DFT results

- NbPt2Cu (space group Pmmm): PBEsol density of states within about 0.2 eV of the Fermi level 0.530 states/eV per atom, mean Fermi velocity 5.462 10⁵ m/s, shear modulus (Hill average) 99.82 GPa, Young's modulus (Hill average) 263.8 GPa, Poisson's ratio (Hill average) 0.321, longitudinal speed of sound in a polycrystal 4.945 km/s
- AgZn2BO4 (space group I-42m): HSE12 mean electron effective mass 0.34 electron masses
- Zr2N (space group R-3m): SOGGA formation energy -1.35 eV per atom
- VTiSiC3 (space group P3m1): MACE-MPA-0 (machine-learned potential) formation energy -0.07 eV per atom
- NiCoS2 (space group P-4m2): r2SCAN+rVV10 volume 16.2 Å³ per atom
- wurtzite SiGe: PBEsol volume 21.2 Å³ per atom
- TiCu3 (space group P4/mmm): PET-OMAD-S (machine-learned potential) elastic constant C44 93.64 GPa, Poisson's ratio (Hill average) 0.347, longitudinal speed of sound in a polycrystal 5.030 km/s, transverse speed of sound in a polycrystal 2.437 km/s, elastic Debye temperature 351.8 K
- Li2BiSbTe4 (space group P2/m): PBEsol (remark: doubtful) static dielectric constant 89.7
- ZnSn3O4 (space group Pmm2): r2SCAN+rVV10 lowest optical phonon at the zone centre (negative if imaginary) 71.82 cm⁻¹
- silver aluminium oxide (space group P6_3/mmc), +2% uniaxial strain along [0001]: HSE06 calculated band gap 2.66 eV [lab value: unstrained AgAlO2 (β, cristobalite type): band gap 2.95 eV]
- W2IrRh (space group Cmmm): optB88-vdW (remark: doubtful) mean Fermi velocity 6.502 10⁵ m/s
- MoAgZn2 (space group P4/mmm): WC volume 14.7 Å³ per atom
- Sc4As3S (space group Cmmm), +1% biaxial strain in the (001) plane: HSE06 lowest optical phonon at the zone centre (negative if imaginary) 111.9 cm⁻¹
- BaO3 (space group Aea2), at 10 GPa: optB88-vdW calculated smallest direct gap 2.472 eV
- ZrPtRuZn (space group F-43m): PET-OMat-S (machine-learned potential) volume 16.1 Å³ per atom
- CaCdGe (space group P4/nmm), on the lattice of CaMgGe: TPSS density of states within about 0.2 eV of the Fermi level 0.207 states/eV per atom